Calculated properties

crystal; space group; case; theory; remark; result
substitutional Nb at the Cu site 3.5 Å below the Al-terminated θ-CuAl2(001) surface; -; -; r2SCAN+rVV10 on rescaled rev-vdW-DF2 geometries; "the same calculation in rev-vdW-DF2 missed its lab check on pure metals; a whole plane shifted sideways, so it may depend on the slab's size"; substitution energy (Nb taken from solid Nb, Cu returned to solid Cu) 1.76 eV
polar orthorhombic HfO2; Pca21, no. 29; defect pair of substitutional titanium on the hafnium site and substitutional aluminum on the hafnium site, charge 0, spin 1/2, about C1 symmetry, nucleus: Hf with 7 O at 2.06 to 2.32 Å, 3.54 Å from the atom with the most spin; r2SCAN on HSE06 geometries; "a lower, rearranged state exists; the electron may be partly the host's own"; net spin on the atom (in its Voronoi cell) -0.001 electrons
corundum (Al2O3); -; defect pair of an oxygen interstitial and substitutional yttrium on the aluminum site, defect charge -1, electron spin 1/2, point symmetry ~C1; HSE; this charge is never the stable one; "net spin on all the Al atoms -0.02 electrons; net spin on all the O atoms 1.01 electrons; net spin on all the Y atoms 0.01 electrons"
CoSi2; Fm-3m, no. 225; substitutional potassium on the cobalt site, chemical-potential range limited by precipitation of the pure elements or by vacancies forming spontaneously, without other compounds as competing phases; PBEsol on r2SCAN geometries; not checked against measurements; "solution energy (Co-rich, K from bulk K) 6.87 eV; solution energy (Si-rich, K from bulk K) 5.13 eV"
gaseous BCl2(OSiMe3); -; name: dichloro(trimethylsiloxy)borane; binary-encounter-Bethe (BEB) theory on G0W0 levels//ωB97X-D3(BJ); not checked against measurements; "total electron-impact ionization cross section at 100 eV 21.5 Å²; total electron-impact ionization cross section at 200 eV 16.9 Å²; total electron-impact ionization cross section at 500 eV 9.79 Å²; total electron-impact ionization cross section at 1000 eV 5.90 Å²"
SiHCl3 adsorbed on Ni/Si-terminated NiSi(111) precovered with 6.9 Cl per nm²; -; 1.16 nm² cell; rev-vdW-DF2; this method missed its lab check on clean surfaces; "adsorption energy (negative if bound) -0.38 eV; change in adsorption energy from the clean surface (positive if weaker) 0.03 eV"
amorphous indium gallium zinc oxide with an atomic ratio of In:Ga:Zn = 1:1:4; -; random O atom, free of defects; r2SCAN with half a core hole; "such values missed their lab check; a learned potential made the glass"; "centroid of the O K-edge absorption (over 528 to 548 eV, with 1 eV broadening, calibrated to ZnO's measured peak, mean over the 11 sites where it's bonded to 1 Ga and 2 Zn) 538.93 eV; centroid of the O K-edge absorption (over 528 to 548 eV, with 1 eV broadening, calibrated to ZnO's measured peak, mean over the 3 sites where it's bonded to 2 In and 2 Zn) 538.46 eV; centroid of the O K-edge absorption (over 528 to 548 eV, with 1 eV broadening, calibrated to ZnO's measured peak, mean over the 3 sites where it's bonded to 1 In, 2 Ga and 1 Zn) 539.03 eV; centroid of the O K-edge absorption (over 528 to 548 eV, with 1 eV broadening, calibrated to ZnO's measured peak, mean over the 6 sites where it's bonded to 1 In, 1 Ga and 1 Zn) 538.79 eV; centroid of the O K-edge absorption (over 528 to 548 eV, with 1 eV broadening, calibrated to ZnO's measured peak, mean over the 4 sites where it's bonded to 1 In, 1 Ga and 2 Zn) 538.81 eV"
H–Si(100)(2×1) with one Si–H bond per dimer atom; -; band of the Si-H stretch of SiH bonded to three Si (4 modes per cell) at the reacting site after the step Si-H* + MoOCl4 → Si-MoOCl3* + HCl, cell area 1.2 nm²; rev-vdW-DF2; the product may have lower forms; mean length of the stretching bonds 1.501 Å
amorphous In-Ga-Zn oxide (In:Ga:Zn = 1:3:6); -; O atom (bonded to 1 Ga and 2 Zn at 1.80 to 2.00 Å), defect-free, quenched sample 6; HSE06 on r2SCAN geometries; "such values missed their lab check; a learned potential made the glass"; quadrupole coupling C_Q of ¹⁷O 4.34 MHz
SiH2Cl adsorbed on Si-terminated MnP-type RhSi(011) (axes b < a < c) precovered with 4.4 PF3 per nm²; -; surface cell area 1.58 nm²; optB88-vdW//rev-vdW-DF2; the same calculation in rev-vdW-DF2 missed its lab check on clean surfaces; formation energy (against SiH4(g), HCl(g) and H2(g)) -1.29 eV
Ti; P63/mmc, no. 194; suspended (0001)-oriented film, 0.7 nm in thickness,, 3-monolayer film, J ∥ [1-100], 300 K; RPBE on rescaled r2SCAN geometries; "not checked against measurements; functionals differ widely on its moments"; "ballistic conductance per width 9.28 G₀/nm; ballistic conductance per cross-sectional area 1.02 ×10¹⁵ S/m²; ratio to the bulk's ballistic conductance per area 1.70; ratio to the bulk's conductivity (at the same constant relaxation time) 1.43; share of the ballistic conductance in the majority spin channel 53 %"
amorphous indium gallium zinc oxide with an atomic ratio of In:Ga:Zn = 5:1:6; -; "Zn atom (bonded to 4 O; 3.14 Å from the defect) at interstitial H (charge -1; as a hydroxyl; nearest metals Zn at 2.6 Å, In at 2.7 Å, Ga at 2.8 Å, In at 2.9 Å and In at 2.9 Å)"; r²SCAN; "such values missed their lab check; a learned potential made the glass; it may ionize in a larger cell; metals trap two of the electrons, and in HSE06 such forms are almost never as stable as charge +1"; "quadrupole coupling C_Q of ⁶⁷Zn 10.9 MHz; field-gradient asymmetry η 0.43"
wurtzite GaN; -; defect pair of substitutional zinc on the gallium site and substitutional zinc on the gallium site, most stable geometry for each charge state; HSE; "the pair may not be bound; not checked against measurements"; "lowest principal value of the elastic dipole (positive if it expands the crystal) (charge -2, Fermi level at the valence band top) 4.2 eV; middle principal value of the elastic dipole (positive if it expands the crystal) (charge -2, Fermi level at the valence band top) 4.4 eV; highest principal value of the elastic dipole (positive if it expands the crystal) (charge -2, Fermi level at the valence band top) 8.6 eV"
4H-SiC; P63mc, no. 186; defect pair of substitutional vanadium on the silicon site and substitutional gallium on the silicon site, most stable geometry for each charge state; HSE; "the pair may not be bound; not checked against measurements"; "relaxation volume (charge -2, Fermi level at the valence band top) 11.1 Å³; relaxation volume (charge -2, Fermi level at the conduction band bottom) 10.3 Å³; slope of the formation energy with tensile biaxial strain in the (001) plane (charge -2, Fermi level at the valence band top) -268 meV/%; slope of the formation energy with tensile strain under uniaxial stress along [100] (charge -2, Fermi level at the valence band top) -106 meV/%"
a-Ga-Zn-O (cation ratio Ga:Zn = 1:2); -; "Ga atom (neighbours O at 1.83, 1.84 and 1.87 Å; H at 1.62 Å; nearest metal Zn at 2.78 Å; 1.62 Å from the defect) at an O vacancy with one H 2.1 Å away (charge +1; as H on metal; the missing O was bonded to 3 Ga; the metals nearest to the vacant site are Ga at 1.9 Å, Ga at 2.2 Å, Ga at 2.4 Å, Zn at 2.6 Å and Zn at 2.7 Å)"; HSE06 ΔSCF on r2SCAN geometries; "not checked against measurements; a learned potential made the glass; without the cell's charged background, about 0.2 eV higher per unit of positive charge"; core-level Ga 2p binding-energy shift (relative to its element's mean in the defect-free film) 0.18 eV
single Ag atom adsorbed on Rh(111) at a biaxial strain of −1.5%; -; -; GGA-PBEsol; not checked against measurements; hopping diffusion barrier in the easiest direction 0.085 eV